Computed values

## SbP [C2/m], at 0.5 GPa
r²SCAN results
longest distance from P to its first shell of neighbours: 2.201 Å
change in volume: -1.675 %

## Ru5CoPd3Pt [Pmm2, #25], at the lattice parameters of Fe5CoPd3Pt
GGA-PBEsol results
mean distance to the nearest neighbour: 2.558 Å
mean distance from the Ru site to its 12 nearest neighbours: 2.628 Å